Calculated properties

Task: estimate the SevenNet-l3i5 (machine-learned potential) result for Ge3Sn in P-3m1 (+1.6% biaxial strain in the (0001) plane).
Answer: lowest zone-center optical phonon frequency (negative if imaginary) 34.52 cm⁻¹

Q: What does r2SCAN+rVV10 give for 1T-HfSe2 (+0.5% (0001) biaxial strain)?
A: The lowest zone-center optical phonon frequency (negative if imaginary) is 104.8 cm⁻¹.

Task: estimate the DFT (r2SCAN) result for Ti2ZrN3 in P-3m1, #164.
Answer: lowest zone-center optical phonon frequency (negative if imaginary) 165.4 cm⁻¹

Task: estimate the DFT (r2SCAN) result for macedonite (TiPbO3) (-2% (001) biaxial strain).
Answer: lowest zone-center optical phonon frequency (negative if imaginary) 101.9 cm⁻¹, average high-frequency dielectric constant 5.795, orientationally averaged refractive index in the long-wavelength limit 2.407 and optical birefringence (extraordinary minus ordinary) -0.040
Experiment gives unstrained TiPbO3 (P4mm) an electronic permittivity of 6.25. Experiment gives unstrained TiPbO3 (tetragonal, P4mm) a refractive index of 2.75 (at 589 nm).

Task: estimate the DFT (PBEsol) result for SiSn in R-3m, #166.
Answer: lowest zone-center optical phonon frequency (negative if imaginary) 50.74 cm⁻¹

Task: estimate the PET-OMat-S (machine-learned potential) result for Na3P in Fm-3m, #225 (keeping the Na3As lattice).
Answer: lowest zone-center optical phonon frequency (negative if imaginary) 70.26 cm⁻¹

Q: What does DFT (PBEsol) give for Ga4SeS3 in Pm, #6?
A: The lowest zone-center optical phonon frequency (negative if imaginary) is 61.28 cm⁻¹.

Task: estimate the DFT (PBE) result for CaPd2As2 in I4/mmm.
Answer: lowest zone-center optical phonon frequency (negative if imaginary) 32.53 cm⁻¹

Q: What does DFT (r2SCAN) give for Cd3Se2Te in P3m1, #156 (+2% (0001) biaxial strain)?
A: The lowest zone-center optical phonon frequency (negative if imaginary) is 28.60 cm⁻¹.

Q: What does PET-OMat-S (machine-learned potential) give for PbGeSi in Imma, #74?
A: The lowest zone-center optical phonon frequency (negative if imaginary) is 28.84 cm⁻¹.

Task: estimate the SevenNet-0 (machine-learned potential) result for Ge2InGa3S8 in C222.
Answer: lowest zone-center optical phonon frequency (negative if imaginary) -191.2 cm⁻¹

Q: What does GFN1-xTB (tight binding) give for MoSSe in P-6m2, #187 (remark: doubtful: it relaxed to a cell whose proportions differ from the given one's by over 8%)?
A: The lowest zone-center optical phonon frequency (negative if imaginary) is 19.45 cm⁻¹.

Task: estimate the DFT (PBEsol) result for GaNaK2As2 in Ibam, #72 (-3% (001) biaxial strain).
Answer: lowest zone-center optical phonon frequency (negative if imaginary) 71.84 cm⁻¹

Task: estimate the DFT (PBEsol) result for AlSc3N4 in Cmmm, #65 (-1.6% (001) biaxial strain).
Answer: lowest zone-center optical phonon frequency (negative if imaginary) 199.9 cm⁻¹

Q: What does DFT (PBE) give for CaSrNCl in R3m, #160 (+1.2% (0001) biaxial strain)?
A: The lowest zone-center optical phonon frequency (negative if imaginary) is 103.7 cm⁻¹ and the average high-frequency dielectric constant is 4.653.

Task: estimate the PBE+D4 result for wurtzite CdS in P63mc.
Answer: lowest zone-center optical phonon frequency (negative if imaginary) 37.15 cm⁻¹

Q: What does MEAM (force field) give for wurtzite AlN (+2% strain along the [0001] axis, no transverse cell relaxation)?
A: The lowest zone-center optical phonon frequency (negative if imaginary) is 183.3 cm⁻¹.

Task: estimate the DFT (PBE) result for PtAsCu6 in Fm-3m, #225.
Answer: lowest zone-center optical phonon frequency (negative if imaginary) 80.59 cm⁻¹

Task: estimate the DFT (PBEsol) result for ZnMgPI in P3m1, #156.
Answer: lowest zone-center optical phonon frequency (negative if imaginary) 61.50 cm⁻¹

Q: What does DFT (PBEsol) give for B1 BaS (-1% [110] uniaxial strain)?
A: The lowest zone-center optical phonon frequency (negative if imaginary) is 145.4 cm⁻¹.

Q: What does PET-OMAD-S (machine-learned potential) give for InAuTeSe in R3m, #160?
A: The lowest zone-center optical phonon frequency (negative if imaginary) is 46.18 cm⁻¹.

Q: What does DFT (PBE) give for MgZnO2 in R3m (+1% biaxial strain in the (10-10) plane)?
A: The lowest zone-center optical phonon frequency (negative if imaginary) is 116.8 cm⁻¹, the average high-frequency dielectric constant is 3.850 and the orientationally averaged refractive index in the long-wavelength limit is 1.962.

Q: What does DFT (PBE) give for AlGaInN3 in P3m1, #156 (+1.5% equibiaxial strain in (11-20), other strain components zero)?
A: The lowest zone-center optical phonon frequency (negative if imaginary) is 84.83 cm⁻¹, the average high-frequency dielectric constant is 8.393 and the orientationally averaged refractive index in the long-wavelength limit is 2.897.

Q: What does DFT (PBEsol) give for AlB2-type HfB2 in P6/mmm, #191 (+1.6% [0001] uniaxial strain)?
A: The lowest zone-center optical phonon frequency (negative if imaginary) is 440.9 cm⁻¹.

Task: estimate the MACE-MPA-0 (machine-learned potential) result for TlSbTi2O6 in Amm2.
Answer: lowest zone-center optical phonon frequency (negative if imaginary) 22.12 cm⁻¹

Q: What does PET-OMAD-S (machine-learned potential) give for CrW2O9 in P-3m1, #164?
A: The lowest zone-center optical phonon frequency (negative if imaginary) is -257.1 cm⁻¹.

Task: estimate the MACE-MPA-0 (machine-learned potential) result for GaBNP in P3m1 (at 5 GPa).
Answer: lowest zone-center optical phonon frequency (negative if imaginary) 123.1 cm⁻¹

Q: What does DFT (PBEsol) give for Zn2PI in R3m, #160 (P = 0.5 GPa)?
A: The lowest zone-center optical phonon frequency (negative if imaginary) is 45.11 cm⁻¹.

Q: What does DFT (PBEsol) give for NbTiCa2O6 in P4/mmm, #123?
A: The lowest zone-center optical phonon frequency (negative if imaginary) is -62.58 cm⁻¹.

Task: estimate the Stillinger-Weber (force field) result for Hg7S5Se2 in I-4m2, #119.
Answer: lowest zone-center optical phonon frequency (negative if imaginary) 29.12 cm⁻¹

Task: estimate the MACE-MPA-0 (machine-learned potential) result for LiGa in Fd-3m.
Answer: lowest zone-center optical phonon frequency (negative if imaginary) 152.3 cm⁻¹

Task: estimate the DFT (PBE) result for half-Heusler ScPdSb in F-43m (+1.5% biaxial strain in the (110) plane).
Answer: lowest zone-center optical phonon frequency (negative if imaginary) 157.4 cm⁻¹